PBEsol predicts that RuAl2 (space group Fm-3m, cubic) has a V/N of 16.4 Å^3/atom. HSE06 predicts that Ag2CeN2 (space group P-3m1) (remark: doubtful) has a calculated direct band gap of 0.898 eV. r²SCAN gives Pb5SnZnSe7 (space group R3m) (-1% uniaxial strain along [0001]) a unit-cell edge length a of 4.265 Å, a c of 73.71 Å, a D_calc of 7.608 g/cm^3, a nearest-neighbor distance averaged over all atoms of 2.938 Å, a distance from zinc to the closest atom in its first coordination shell of 2.697 Å and a maximum first-shell bond length around zinc of 2.943 Å. PBEsol gives YIrAl6 (space group P4/mmm, tetragonal) a D_calc of 4.954 g/cm^3, a nearest-neighbor distance averaged over all atoms of 2.582 Å, a unit-cell edge length a of 4.165 Å, a c of 8.560 Å and a mean Y-site bond distance (CN = 16) of 3.373 Å. SCAN predicts that LaFeSi3 (space group I4mm, tetragonal) (remark: doubtful: it includes the strain energy of another functional's geometry) has a ΔE_f of -0.50 eV per atom. BEEF-vdW predicts that NS2 (space group Im-3) has a VRH Poisson's ratio of 0.269. mBJ predicts that rock salt zinc monoxide (remark: doubtful) has a harmonic average of the effective mass of holes over crystal directions of 0.943 mₑ. When ZnO (wurtzite, P63mc) is measured, the hole mass is 0.59 m_e (single value). OFR2 predicts that Ba2Pd3O5 (space group Cmmm) (at 15 GPa) has a N(E) within ~0.2 eV of E_F of 0.551 states/eV per atom.